* In–Sb oxidation by H2O2(aq) in InSb modeled as the InCl2(H2O)-SbH2 cluster, extra explicit H2O: 3, etchant: 1 mol/L, reaction type: multistep oxidation: ωB97M-V/SMD//B3LYP-D4 (remark: this method missed its lab check; the change with temperature is unreliable; B3LYP-D4 and ωB97M-V disagree, so the saddle may be misplaced; probably too high, as this functional overestimates saddles with a long O-O bond; the metal has fewer neighbors than in many solids, so may react far more easily than its film; the metal may hold too few waters; ωB97M-V's barriers on metals are below measured ones) maximum Gibbs energy rise from the reactants or any minimum to a later transition state at 80 °C 132.9 kJ/mol, log₁₀(k_TST/s⁻¹) per bond (80 °C, [etchant] = 1 M) -6.8
* 4H-SiC, Cl-on-C substitution, 4H polytype, charge +2, spin 1/2, on the hexagonal site of C, about Cs symmetry, nucleus: C with 4 Si at 1.83 to 1.91 Å, 1.83 Å from the atom with the most spin: r²SCAN on HSE06 geometries (remark: in a test radical the isotropic part was over 25% off the all-electron value) isotropic HFCC for ¹³C 29.9 MHz, b(¹³C) (where A∥ = a + 2b) 1.68 MHz